Computed values

crystal, symmetry, theory, result
tetragonal Sc₄Rh₅In, P4/mmm, PET-OMAD-S+D3(BJ) (machine-learned potential), shear modulus (Hill average) 58.96 GPa; Young's modulus (Hill average) 157.4 GPa; elastic constant C11 208.4 GPa; elastic constant C12 140.2 GPa; elastic constant C13 126.5 GPa; elastic constant C33 224.6 GPa
Na10AsPO8Te2, P-4m2, MACE-MPA-0+D3(BJ) (machine-learned potential), shear modulus (Hill average) 16.07 GPa; Young's modulus (Hill average) 41.74 GPa; highest zone-centre vibration of the computed cell 1008 cm⁻¹; energy of mixing from Na5PO4Te and Na5AsO4Te in the P4/nmm structure 0.561 meV/atom; Poisson's ratio (Hill average) 0.298; longitudinal speed of sound in a polycrystal 4.431 km/s
tetragonal Ta₄WC₅, I4/mmm, MACE-MPA-0 (machine-learned potential), shear modulus (Hill average) 197.4 GPa; Young's modulus (Hill average) 506.7 GPa; elastic constant C11 645.3 GPa; elastic constant C12 311.5 GPa; elastic constant C13 215.4 GPa; elastic constant C33 736.3 GPa
monoclinic Ba₂MgB₂S₆, C2/m, PET-MAD-S 1.6 (machine-learned potential), shear modulus (Hill average) 19.70 GPa; Young's modulus (Hill average) 51.36 GPa; Poisson's ratio (Hill average) 0.304; longitudinal speed of sound in a polycrystal 4.516 km/s; transverse speed of sound in a polycrystal 2.398 km/s; elastic Debye temperature 282.2 K